[r2SCAN+rVV10] Mg₃VN₂Se₂ in P2₁/c: formation energy = -1.24 eV/atom
[r2SCAN+rVV10] HfSbPS₆ in P1̄: density = 4.03 g/cm³, energy above competing phases = 60 meV/atom, cohesive energy = 4.25 eV/atom
[r2SCAN+rVV10] PtSbTe in P2₁3, nonmagnetic calculation: formation energy = -0.43 eV/atom
[HSE06] LaNbS₃ in Pnma: theoretical least direct gap = 0.51 eV
[r2SCANh] LiAlH4 in P21/c: energy to give off H2 = 0.25 eV per molecule, mass that the first step gives off as H2 = 5.31 %
[r2SCAN+rVV10] MgZnNiPtS₄ in Pc: net magnetic moment = 0.00 μB/atom
[r2SCAN+U] Ti₂OsO₆ in P2₁/c: shear modulus = 101 GPa, Young's modulus = 266 GPa
[r²SCAN] ScMn₄Ga₈ in I4/mmm: theoretical band gap = 0.00 eV
[r²SCAN] VRu₂B in P6₃/mmc: formation energy = -0.14 eV/atom
[r²SCAN] Ag₂IrWO₆ in R3: largest atomic moment = 0.52 μB, magnetisation = 0.11 T, size of the spin polarisation at Fermi level = 24 %, lead of parallel spins over the best other order = 10 meV per magnetic atom
[r²SCAN] Al₃O₅ in P1̄: density = 3.34 g/cm³, energy above competing phases = 43 meV/atom, cohesive energy = 6.18 eV/atom
[r²SCAN] CoGaAl₂ in Pnma: net magnetic moment = 0.00 μB/atom
[r²SCAN] Y2ZnGeO6 in Cc: volume = 12.3 Å³/atom
[r2SCAN+rVV10] Mg₂WSe₄ in P4̄m2: formation energy = -0.83 eV/atom
[r²SCAN] Sr10Ni5O19 in C2/m: formation energy = -2.25 eV/atom
[r²SCAN] GdZrO₄ in P1̄ (remark: the magnetic order is undecided): net magnetic moment = 0.06 μB/atom
[r²SCAN] RbBeSb in P2₁3: formation energy = -0.16 eV/atom
[PBEsol] TaW₂Mn₄B₄ in I4/mmm: formation energy = -0.38 eV/atom
[the RPA on a reaction (on r2SCAN's orbitals)] NiCo₃Te₈ in P3̄m1, reaction: uptake_S: energy given off on taking up solid S by the RPA = 0.42 eV per S atom
[r²SCAN] Mo₂CrSi₂ in P4/mbm: formation energy = -0.28 eV/atom
[r2SCAN+rVV10] IrSbTe4 in P21: formation energy = -0.17 eV/atom
[PBEsol] V6Sn2C in P-3m1, (10-10) surface: surface energy = 1.65 J/m2
[r²SCAN] LiLaV₂O₆ in Cmmm: largest atomic moment = 0.70 μB, magnetisation = 0.00 T, size of the spin polarisation at Fermi level = 0.00 %, lead of parallel spins over the best other order = -14 meV per magnetic atom
[r²SCAN] TaMn2Fe6 in Cmc21: formation energy = 0.00 eV/atom
[r2SCAN+U] rutile VO₂: largest atomic moment = 0.85 μB, magnetisation = 0.40 T
[r²SCAN] (111)-oriented Pb₂Ni₃O₉ surface in I23: surface energy = 0.95 J/m2
[r²SCAN] Hf₅Ti₂B₂ in P2₁/m: volume = 17.1 Å³/atom
[r²SCAN] NiPd5In2 in Cmmm: formation energy = -0.41 eV/atom
[r²SCAN] Nb₂FeCo in C2/m: volume = 14.5 Å³/atom
[r2SCAN+rVV10] Cs4Cd5PdS8 in C2, (001) surface: surface energy = 0.26 J/m2
[r²SCAN] Ba₃RhAs₃ in Cmce: density = 5.51 g/cm³, energy above competing phases = 144 meV/atom, cohesive energy = 3.94 eV/atom
[r²SCAN] Cs₂HgSn in I4̄c2: density = 5.17 g/cm³, energy above competing phases = 75 meV/atom, cohesive energy = 1.54 eV/atom, states at Fermi level = 0.88 per eV per atom